SnLu$_2$MgO$_6$ (space group No. 148), keeping the MgLa$_2$SnO$_6$ lattice / DFT (LDA) (remark: without LO-TO splitting) / highest Γ-point phonon frequency: 631 cm-1
InScYN$_3$ (space group No. 156), (10-10) in-plane biaxial strain of -1.5% / DFT (r2SCAN) / elastic strain energy: 7.550 meV atom⁻¹ / mean in-plane normal stress in the tension-positive convention: -6.163 GPa